Simulation summary

Formula  Symmetry  System  Functional  Calculated bandgap [eV]
HfPtO4  C2/m  -  sX-LDA  3.15
VNiSi  Pnma, No. 62  uniaxially strained by -2.4% along [001]  r2SCAN meta-GGA  0.00
Cr₂Se₂ClI  Pmm2, No. 25  under biaxial strain of +1% in the (001) plane  evGW@r2SCAN  1.89
SrVNiAs₂  I4̄m2, No. 119  -  HSE06 hybrid DFT  0.00
Zr₂TaTe₆  C2/m, No. 12  sheared by +4.5% between the [100] and [010] axes  r2SCAN+D3(BJ)  0.00
Pt3Ni  P4/mmm  -  LDA+SOC  0.00
ScSiO  R3̄m, No. 166  using the YSiO cell parameters  GW (G0W0 from r2SCAN)  1.09
Na3TaSe3Te  Cmc21  -  HSE06 hybrid DFT  1.95